Simulation summary

Q: What does rev-vdW-DF2 give for the surface reaction CH3OH_ads → CH3O_ads + H_ads on Mo(321) with 1.2 × 10¹⁴ cm⁻² of preadsorbed C6H6 (supercell area of 1.67 nm²) (remark: this method missed its lab check on clean surfaces' barriers; any barrier to entering the layer is left out)?
A: The TS energy vs. gas-phase reactant is -0.66 eV.